Calculated properties

a 3-layer stack of MoSe2 in AbA BcB CaC stacking, sites lettered from the bottom, anions in capitals, doped by two symmetric gates, carriers at 300 K, atoms held fixed by r²SCAN+rVV10 (remark: not checked against measurements) → proportion of carriers residing in layer 1 from the bottom for a total sheet electron density of 1×10¹³ cm⁻² 0.40, proportion of carriers residing in layer 2 from the bottom for a total sheet electron density of 1×10¹³ cm⁻² 0.41, proportion of carriers residing in layer 3 from the bottom for a total sheet electron density of 1×10¹³ cm⁻² 0.18, proportion of carriers residing in layer 1 from the bottom for a total sheet electron density of 3×10¹³ cm⁻² 0.40, proportion of carriers residing in layer 2 from the bottom for a total sheet electron density of 3×10¹³ cm⁻² 0.35, proportion of carriers residing in layer 3 from the bottom for a total sheet electron density of 3×10¹³ cm⁻² 0.25
AbA-CaC-AbA polytype of 3-layer WSe2, anions in capital letters, lowest plane first, gate-doped equally from both sides, carrier distribution at 300 K, atoms not allowed to move by rev-vdW-DF2 (remark: not checked against measurements) → proportion of carriers residing in layer 1 from the bottom for a total sheet electron density of 1×10¹³ cm⁻² 0.24, proportion of carriers residing in layer 2 from the bottom for a total sheet electron density of 1×10¹³ cm⁻² 0.51, proportion of carriers residing in layer 3 from the bottom for a total sheet electron density of 1×10¹³ cm⁻² 0.24, proportion of carriers residing in layer 1 from the bottom for a total sheet electron density of 3×10¹³ cm⁻² 0.27, proportion of carriers residing in layer 2 from the bottom for a total sheet electron density of 3×10¹³ cm⁻² 0.46, proportion of carriers residing in layer 3 from the bottom for a total sheet electron density of 3×10¹³ cm⁻² 0.27
3-layer stack of H-MoTe2 in AbA BcB AbA stacking, anions in capital letters, lowest plane first, gate-doped equally from both sides, carrier distribution at 300 K, atoms not allowed to move by r²SCAN+rVV10 (remark: not checked against measurements) → proportion of carriers residing in layer 1 from the bottom for a total sheet electron density of 1×10¹³ cm⁻² 0.36, proportion of carriers residing in layer 2 from the bottom for a total sheet electron density of 1×10¹³ cm⁻² 0.29, proportion of carriers residing in layer 3 from the bottom for a total sheet electron density of 1×10¹³ cm⁻² 0.36, proportion of carriers residing in layer 1 from the bottom for a total sheet electron density of 3×10¹³ cm⁻² 0.38, proportion of carriers residing in layer 2 from the bottom for a total sheet electron density of 3×10¹³ cm⁻² 0.23, proportion of carriers residing in layer 3 from the bottom for a total sheet electron density of 3×10¹³ cm⁻² 0.38